Calculated properties

rev-vdW-DF2 gives the band of the symmetric Pt-C stretch of CH3 bonded to Pt (one mode per cell) at the reacting site after the step Pt(MeCp)Me3 → Pt(MeCp)Me2* + Me* on bare Ir(111) (1.0 nm² cell) (remark: other bonds also changed, which the equation doesn't show; the product may have lower forms) an average interatomic distance in the bonds that stretch of 2.103 angstrom. DFT (PBEsol) gives Mn substituting for Al at the Al3Sc(111)/Ti-terminated TiN(111) coincidence interface (one solute atom per 0.87 nm², matched at 1:4 surface cells, rotated by 0°, TiN strained by -3.4% and -3.4%) (remark: the same calculation in r2SCAN missed its lab check; an idealized interface, with no sites tried inside the TiN; the conductor would break within itself first) a Rice-Wang change in work of separation per solute atom, solute on the Al3Sc fracture surface (negative if embrittling) of 0.12 eV. r2SCAN+rVV10 predicts that the ligand transfer F* + TiCl4 → Cl* + TiFCl3, which hands Cl to a top Al atom (originally bonded to 3 O and 3 F; already with 1 Cl in place of as many F) on fluorinated α-Al2O3(0001), with 15.3 F per nm² (1.37 nm² cell) (remark: a surface atom is also pulled from its site; the product has a lower form) has a change in zero-point energy from the separated reactants to the separated products of -0.03 eV. LAK on r2SCAN+rVV10 geometries predicts that As-substituted 2H-MoTe2 (P63/mmc, 1% of Te replaced, N_As = 2.6×10²⁰ cm⁻³) (bulk layered crystal, periodic array of neutral dopants, at the undoped r2SCAN+rVV10 lattice, no spin-orbit coupling) (remark: not checked against measurements) has a valence-band shift ΔE_v relative to the undoped crystal, aligned at the host cores of 0.065 eV, an unfolded weight at the valence band edge E_v of 76 %, an As contribution to the valence band maximum of 3.6 %, an exchange splitting of the valence band maximum (minority minus majority spin) of 0.083 eV, an E_C(doped) − E_C(undoped) with the host cores aligned of 0.014 eV and an unfolded spectral weight of the conduction band minimum of 99 %. r2SCAN+rVV10//rev-vdW-DF2 predicts that the sublimation Zn2(C17H32N3)2(Et)2(s) → Zn2(C17H32N3)2(Et)2(g) (C17H32N3 has SMILES CCN(CC)C(=NC1CCCCC1)[N-]C1CCCCC1) (molecular crystal, space group P-1) (remark: the same calculation in rev-vdW-DF2 missed its lab check on differences between like compounds) has a static-lattice sublimation energy of 208.6 kJ/mol and a subl. enthalpy (298 K) of 206.1 kJ/mol. PBE0-D3(BJ)/SMD//B3LYP-D4 gives the aqueous cleavage of the Si-O bond of Si(OH)3-OSi(CH3)3 (a cluster model of a silylated oxide or low-k film) by HF2⁻ (3 further explicit waters, etchant at 1 mol/L, associative path) (remark: this method missed its lab check; in ωB97M-V/SMD it lies below a neighboring minimum, so is no barrier from that side) a Gibbs free energy of TS2 (Si–O bond cleavage) relative to the separated reactants at 25 °C of 45.5 kJ/mol. r2SCAN+rVV10//rev-vdW-DF2 gives adsorbed H2 on the mixed Ru/Si-terminated (110) surface of CsCl-type RuSi with a precoverage of 14.4 H atoms per nm² (0.97 nm² cell) (remark: the same calculation in rev-vdW-DF2 missed its lab check on clean surfaces) an adsorption energy E_ads (negative = bound) of -0.05 eV. r2SCAN+rVV10 predicts that HfO2:Gd (Pca2₁, 6.25% cation-site substitution, 1.56% of O sites vacant for charge balance) ((111) film at +3% biaxial strain, one quasi-random Hf30Gd2O63 cell, uniform polarization reversal with oxygen crossing the cation planes, through Pbcm) (remark: not checked against measurements) has a polarisation switching barrier of 180.3 meV per formula unit, an energy of the polarization-reversed state with respect to the starting state, for a fixed dopant arrangement of -3.2 meV per formula unit, a P_sp (half the switching charge along c) of 74.0 μC/cm² and a spontaneous polarization P_s perpendicular to the film plane of 41.6 μC/cm². RPBE//r2SCAN+rVV10 gives the ligand transfer Cl* + Ga(CH3)3 → CH3* + GaCl(CH3)2, which hands CH3 to a top Ni atom (originally bonded to 5 Cl) on NiCl2(10-14) (1.44 nm² cell) (remark: r2SCAN+rVV10 missed its lab check on barriers; a higher saddle may lie on the way; a lower path may exist; its electronic state is in doubt; the saddle may be that of another motion) a barrier height measured from the adsorbed state of 0.48 eV, an E_TS relative to the separated reactants of 0.89 eV and an E_TS − E_products(ads) of 0.05 eV. r2SCAN+rVV10 on r2SCAN geometries gives the recoil ejection of I from the surface of Si(111), with one H on each top Si atom, then modified (H replaced by I: 5.2 per nm²) (kick along the outward normal to the I atom, which has 1 I-Si bond to the surface and is outermost, 1.15 nm² cell at 0 K) (remark: the same calculation in r2SCAN missed its lab check on differences between elements' cohesive energies) an energy required to fully detach neutral I without re-optimisation of any atomic positions of 2.98 eV. r2SCAN+rVV10 predicts that ZrCp(NMe2)3 adsorbed on bare θ-TaN(0001), ending in Ta (coverage 1.12 per nm², intact) (remark: this method missed its lab check; partly dissociated, with a bond stretched by over 18%; the surface is metastable, as it has a lower form; at best metastable, as a reacted form is lower in r2SCAN+rVV10) has an adsorption energy (negative if bound) of -5.47 eV. r2SCAN meta-GGA gives titanium trialuminide (TiAl3) (No. 139) (D022 structure, in tension along [110], other stresses relaxed) (remark: run without spin, though a magnetic state lies lower at the highest stress) a minimum phonon frequency over q-points commensurate with a small supercell at a tensile strain of 15% (excluding acoustic modes at Γ, imaginary given as negative) of 1.09 THz. r2SCAN meta-GGA predicts that Ru at the Σ11 (113)[1-10] symmetric tilt grain boundary in bcc Mo (1.01 solute atoms per nm²) (remark: this method missed its lab check) has a minimum segregation energy over all sites, relative to the most stable bulk Mo site (negative if bound) of -1.11 eV. r2SCAN+rVV10 predicts that a single C atom adsorbed on clean GaAs(110) has a minimum adatom–Ga distance at the TS of the lowest-barrier hop of 1.85 angstrom, a height above the topmost atom of the clean surface at the saddle point of the lowest-barrier hop of -0.50 angstrom, a q_Bader at the saddle point of the easiest hop of -0.88 e and an abs(m_s) of the adatom from Hirshfeld partitioning, saddle point of the lowest-barrier hop of 0.04 μ_B. CCSD(T)//ωB97X-D3(BJ) gives neutral loss of PF3 on electron ionization of gaseous Ni(CO)(PF3) (products: Ni(CO)⁺ + PF3 + 2 e⁻) (remark: not checked against measurements; some of this molecule's thresholds have a large triples correction) an E_th (thermochemical, 0 K) of 9.42 eV. r2SCAN meta-GGA gives a cobalt interstitial defect in B-ditantalum pentoxide (remark: this charge state isn't settled) a Bader charge of the Co atom in charge state +5 of 1.74 e, a Bader charge of the Co atom in charge state +4 of 1.67 e, a Bader charge of the Co atom in charge state +3 of 1.49 e, a Bader charge of the Co atom in charge state +2 of 1.37 e, a Bader charge of the Co atom in charge state +1 of 1.03 e and a Bader charge of the Co atom in charge state -1 of 0.40 e. harmonic transition-state theory on rev-vdW-DF2 gives SiHBr(ads) → SiBr(ads) + H(ads) on Si-terminated Mo5Si3(110) (remark: this method missed its lab check on barriers) a log10(k_1/s⁻¹), forward step, T = 200 °C of 7.0, a log10(k_1/s⁻¹), forward step, T = 300 °C of 8.0, a log10(k_1/s⁻¹), forward step, T = 400 °C of 8.7 and a log10 of the site-normalized backward rate constant in s⁻¹ at unit coverages, 300 °C of 6.0. PBEsol on HSE06 geometries predicts that a Si dangling bond (backed by three Si) with added F (charge 0; 0.3 Å into the Si from the interface; nearest its centre are F at 0.8 Å, Si at 0.8 Å and Si at 2.7 Å) in a stack of Si2N2O layer on the (001) surface of silicon (remark: atoms' shifts narrowly missed their lab check; one small model of the interface) has a defect-induced initial-state Si 2p CLS of a single atom at 0.8 Å from the centre of the defect of 0.86 eV, a defect-induced Si 2p BE shift without final-state effects (mean of 2 atoms 2.7 Å from the defect center) of -0.02 eV, a defect-induced initial-state Si 2p CLS of a single atom at 2.8 Å from the centre of the defect of -0.02 eV, an initial-state O 1s BE shift due to the defect for the atom with the lower of 2 distinct values 3.0 Å from its center of -0.19 eV, a defect-induced O 1s core-level binding energy shift (initial-state approximation, single atom at 3.0 Å from the defect centre, higher-valued of 2 groups there) of -0.02 eV and a defect-induced initial-state Si 2p CLS of a single atom at 3.2 Å from the centre of the defect of -0.06 eV. r2SCAN-D4//rev-vdW-DF2 predicts that solid Na(C10H20O5)(hfac) (C10H20O5 has SMILES C1COCCOCCOCCOCCO1) (molecular crystal, space group P-1, 2 formula units per primitive cell, an ordered model of a disordered crystal) (remark: the same calculation in rev-vdW-DF2 missed its lab check on differences between like compounds; melting and decomposition are ignored; this method overstates metal-organics' vapor pressures, on average over tenfold) has a log10 VP (Pa, 25 °C) of -4.5, a log10 VP (Pa, 125 °C) of 1.4, a log10 VP (Pa, 175 °C) of 3.3, a log10 VP (Pa, 225 °C) of 4.9 and a temperature giving 1 Torr saturation vapor pressure over the solid of 416 K. DFT (PBEsol) predicts that Sn randomly substituted for Al in copper dialuminide (CuAl2) (No. 140) (6.2 per 100 lattice sites, or 9% of the Al sites) has an RMS atomic displacement from lattice sites of 0.08 angstrom and a largest eigenvalue of the strain tensor relative to the volume-matched perfect crystal, in any cell, accurate to within 2 points of 0.9 %. DFT-LDA gives orthorhombic Pca2₁ ZrO2 ((101) film at +3% biaxial strain, lowest unconstrained path found for polarization reversal in 32 formula units) (remark: not checked against measurements) a polarisation switching barrier of 10.0 meV per formula unit. ωB97M-V/SMD//B3LYP-D4 predicts that the aqueous cleavage of the Si-O bond of Si(OH)2F-OSi(OH)3 (a cluster model of SiO2) by F⁻ (1 further explicit water, etchant at 1 mol/L, associative path) (remark: this method missed its lab check; with so few waters the separated reactants lie too high, so the etchant seems too reactive) has a reactant complex (RC) electronic energy relative to infinitely separated reactants of -97.8 kJ/mol, an electronic energy of the Si–F bond-forming first transition state with respect to the separated reactants of -90.1 kJ/mol, an electronic energy of the adduct intermediate relative to the separated reactants of -114.5 kJ/mol, a relative electronic energy of TS2 (Si-O scission, separated reactants as zero) of -40.8 kJ/mol and an E_el(product complex) − E_el(separated reactants) of -110.4 kJ/mol. RPBE//r2SCAN+rVV10 predicts that a neutral Si atom on In's site in clean (2×2)-reconstructed InN(0001) with indium adatoms (1.30 nm² cell) (remark: r2SCAN+rVV10 missed its lab check; the polar slab has an unscreened field) has a layer-5-to-adatom-position segregation energy, negative if favored of 2.91 eV, a ΔE(5 → 1, adatom-bearing site) for segregation between atomic layers (negative if favourable) of 0.31 eV, an E_seg (atomic layer 5 → threefold site in layer 1, negative = favorable) of 0.38 eV and a segregation energy, E(atomic layer 3) − E(atomic layer 5) of -0.22 eV. CCSD(T)//ωB97X-D3(BJ) gives the gas-phase dissociative electron attachment e⁻ + AlMe2(CH2SiMe3) → AlMe(CH2SiMe3)⁻ + CH3 (remark: not checked against measurements) an E_th (thermochemical, 0 K) of 2.39 eV.